Computed values

When monoclinic Sr₂GaNbO₆ in C2/m, no. 12 is calculated with r2SCAN+rVV10, averaged at 300 K, the direction-averaged hole mass is 1.87 mₑ. When tetragonal RbCrF₄ in P4/mmm, no. 123 is calculated with r²SCAN, the density is 3.79 g/cm^3 and the E_coh is 4.42 eV atom⁻¹. When tetragonal PdBi₂ in I4/mcm, no. 140 is calculated with r2SCAN+rVV10, the magnetic moment per atom is 0.00 μ_B/atom. When tetragonal SrPbS₂ in P4/mmm, no. 123 is calculated with HSE06, the calculated energy gap is 1.39 eV. We ran r²SCAN on orthorhombic Li₄(BH₄)Cl₃ in Cmc2₁, no. 36 and found that its magnetic moment per atom is 0.00 μ_B/atom. We ran r²SCAN on monoclinic MgZn₃Ti₂O₈ in C2/c, no. 15 and found that its density is 4.93 g/cm^3 and its E_coh is 5.29 eV atom⁻¹. We ran r2SCAN, of the electrons alone, at long wavelengths on tetragonal Tl₂CdSnSe₄ in I4̄2m, no. 121 and found that its optical anisotropy Δn is 0.121 and its real part of the refractive index is 2.913. We ran r2SCAN+rVV10 on cubic Rb₂AuIrBr₆ in Fm3̄m, no. 225 and found that its calculated energy gap is 0.00 eV. We ran phonons alone in PBEsol, at 300 K on Pd2Be in I4/mmm and found that its electron λ_mfp(300 K) is 27.0 nm. We ran HSE06 on tetragonal K₂ZnSb₄ in I4̄2d, no. 122 and found that its calculated energy gap is 1.12 eV. We ran r²SCAN on tetragonal LiNiAl₅ in P4/mmm, no. 123 and found that its cell volume per atom is 15.3 Å³ per atom. When cubic LaPdSi in P2₁3, no. 198 is calculated with PBEsol, the E_f is -0.92 eV atom⁻¹. We ran r²SCAN on ThPd3 in Pm-3m and found that its density is 12.38 g/cm^3, its energy relative to the most stable decomposition products is 42 meV atom⁻¹, its E_coh is 5.47 eV atom⁻¹ and its D(E_F) is 0.38 per eV per atom. When hexagonal LiZn₂Al in P6̄m2, no. 187 is calculated with r²SCAN, the cell volume per atom is 15.0 Å³ per atom. When trigonal TiTaS₄ in P3̄m1, no. 164 is calculated with r²SCAN, the magnetic moment per atom is 0.00 μ_B/atom. When trigonal Tl₃NbO₄ in P321, no. 150 is calculated with r²SCAN, the cell volume per atom is 22.5 Å³ per atom. We ran r2SCAN+rVV10 on tetragonal cadmium indium selenide in I4̄2m, no. 121 and found that its CBM effective mass is 0.14 mₑ. When CdIn2Se4 (phase not stated) is measured, the electron mass is 0.15 m_e (approximate, thermoelectric power). We ran r2SCAN+rVV10 on monoclinic Nb₂O₄IBr in Pm, no. 6 and found that its density is 5.18 g/cm^3, its energy relative to the most stable decomposition products is 1 meV atom⁻¹ and its E_coh is 5.79 eV atom⁻¹. We ran r2SCAN, static, by perturbation theory on rhombohedral Na₅Sr₄Nb₇O₂₄ in R3, no. 146 and found that its d_powder(ω = 0) is 7.03 pm/V and its static second-harmonic d coefficient for like polarizations in the most favorable direction is 9.06 pm/V. We ran PBEsol on orthorhombic Cs₂LiAlAs₂ in Ibam, no. 72 and found that its magnetic moment per atom is 0.00 μ_B/atom. We ran r²SCAN on cubic NbRuAs in F4̄3m, no. 216 and found that its E_f is -0.60 eV atom⁻¹. We ran r2SCAN+rVV10 on orthorhombic Zn(OH)Br in Pna2₁, no. 33 and found that its magnetic moment per atom is 0.00 μ_B/atom. When LaBeN2 in Immm is calculated with r²SCAN, the magnetic moment per atom is 0.00 μ_B/atom. We ran r²SCAN on tetragonal BaCdSb₂ in I4/mmm, no. 139 and found that its cell volume per atom is 32.5 Å³ per atom.